HSE06+SOC predicts that Ge0.9375Si0.0625/Ge0.6875Si0.3125 on a (110) Ge substrate has a CBO (Ge0.6875Si0.3125 relative to Ge0.9375Si0.0625) of -0.010 eV, a VBO (Ge0.9375Si0.0625 relative to Ge0.6875Si0.3125) of 0.163 eV, a theoretical band gap Eg of Ge0.9375Si0.0625 of 0.740 eV and a theoretical band gap Eg of Ge0.6875Si0.3125 of 0.893 eV. r2SCAN+rVV10 with HSE06 band edges predicts that 1L-Bi2Te2Se/1L-molybdenum disulfide (remark: this method failed a lab check: barrier for holes) has a VBO (MoS2 relative to Bi2Te2Se) of -0.546 eV. HSE06+SOC gives aluminum antimonide/InAs0.125P0.5Sb0.375 on a (001) InAs substrate a CBO (InAs0.125P0.5Sb0.375 relative to AlSb) of -0.960 eV, a VBO (AlSb relative to InAs0.125P0.5Sb0.375) of -0.010 eV, a theoretical band gap Eg of AlSb of 1.419 eV and a theoretical band gap Eg of InAs0.125P0.5Sb0.375 of 0.449 eV. r2SCAN with HSE06 band edges gives Ni3B on 4H-SiC(000-1) (remark: this method failed its lab check) a Schottky barrier Φn of 1.21 eV and a Schottky barrier Φp of 1.92 eV.